First-principles data

- Fe5O(PO4)3 in P21/m, no. 11: r²SCAN+U n-type DOS effective mass 22 m0, effective density of states at the conduction band edge at room temperature 2.6e+21 cm^-3, energy distance to the next-lowest conduction band with the same spin orientation 0.01 eV, density of states effective mass of holes 19 m0, hole effective density of states (Nv) at room temperature 2.1e+21 cm^-3, ΔE to next VB (same spin) 0.01 eV
- Rb2H2Cl3F in Fmm2, no. 42: r²SCAN n-type DOS effective mass 0.47 m0, effective density of states at the conduction band edge at room temperature 8e+18 cm^-3, energy separation between the two lowest conduction bands 1.54 eV, hole eff. mass 1.7 m0, density of states effective mass of holes 3.8 m0, hole effective density of states (Nv) at room temperature 1.9e+20 cm^-3
- MgFeAlO4 in P4122, no. 91: r²SCAN+U n-type DOS effective mass 8.2 m0, effective density of states at the conduction band edge at room temperature 5.9e+20 cm^-3, energy distance to the next-lowest conduction band with the same spin orientation 0.08 eV, hole eff. mass 6.6 m0, density of states effective mass of holes 12 m0, hole effective density of states (Nv) at room temperature 1.1e+21 cm^-3
- Y2Sc4S9 in P-3c1, no. 165: r²SCAN n-type DOS effective mass 4.6 m0, effective density of states at the conduction band edge at room temperature 2.4e+20 cm^-3, energy separation between the two lowest conduction bands 0.00 eV, hole eff. mass 0.88 m0, density of states effective mass of holes 0.86 m0, hole effective density of states (Nv) at room temperature 2e+19 cm^-3
- silver chromium disulfide in P63/mmc, no. 194: r²SCAN n-type DOS effective mass 2.2 m0, effective density of states at the conduction band edge at room temperature 8.1e+19 cm^-3, energy distance to the next-lowest conduction band with the same spin orientation 0.50 eV, hole eff. mass 1.7 m0, density of states effective mass of holes 2.3 m0, hole effective density of states (Nv) at room temperature 8.6e+19 cm^-3
- copper(I) hexafluoroarsenate in P-31c, no. 163: r²SCAN n-type DOS effective mass 0.57 m0, effective density of states at the conduction band edge at room temperature 1.1e+19 cm^-3, energy separation between the two lowest conduction bands 1.21 eV, hole eff. mass 14 m0, density of states effective mass of holes 26 m0, hole effective density of states (Nv) at room temperature 3.2e+21 cm^-3
- Tl3Ho2ScSe6 in C2/m, no. 12: r²SCAN+rVV10 n-type DOS effective mass 4.2 m0, effective density of states at the conduction band edge at room temperature 2.2e+20 cm^-3, energy separation between the two lowest conduction bands 0.01 eV, hole eff. mass 0.28 m0, density of states effective mass of holes 0.31 m0, hole effective density of states (Nv) at room temperature 4.4e+18 cm^-3
- Ce3InS6 in P21212: r²SCAN n-type DOS effective mass 0.77 m0, effective density of states at the conduction band edge at room temperature 1.7e+19 cm^-3, energy distance to the next-lowest conduction band with the same spin orientation 0.00 eV, separation between the spin-up and spin-down conduction band minima 0.05 eV, hole eff. mass 39 m0, density of states effective mass of holes 14 m0
- BaCeCuSe2S in Cmcm, no. 63: r²SCAN+rVV10 n-type DOS effective mass 0.64 m0, effective density of states at the conduction band edge at room temperature 1.3e+19 cm^-3, energy distance to the next-lowest conduction band with the same spin orientation 0.42 eV, density of states effective mass of holes 29 m0, hole effective density of states (Nv) at room temperature 3.9e+21 cm^-3, ΔE to next VB (same spin) 0.00 eV
- K2USb2Se6 in C2/m, no. 12: r²SCAN+rVV10 n-type DOS effective mass 13 m0, effective density of states at the conduction band edge at room temperature 1.2e+21 cm^-3, energy distance to the next-lowest conduction band with the same spin orientation 0.28 eV, hole eff. mass 2.2 m0, density of states effective mass of holes 4.7 m0, hole effective density of states (Nv) at room temperature 2.6e+20 cm^-3
- CsAuNpTe3 in Cmcm, no. 63: r²SCAN+rVV10 n-type DOS effective mass 7.1 m0, effective density of states at the conduction band edge at room temperature 4.7e+20 cm^-3, energy distance to the next-lowest conduction band with the same spin orientation 0.00 eV, hole eff. mass 1.2 m0, density of states effective mass of holes 3.2 m0, hole effective density of states (Nv) at room temperature 1.5e+20 cm^-3
- WMo2Se2S4 in P3m1: r²SCAN+rVV10 n-type DOS effective mass 2.0 m0, effective density of states at the conduction band edge at room temperature 7.2e+19 cm^-3, energy separation between the two lowest conduction bands 0.02 eV, hole eff. mass 0.79 m0, density of states effective mass of holes 1.7 m0, hole effective density of states (Nv) at room temperature 5.5e+19 cm^-3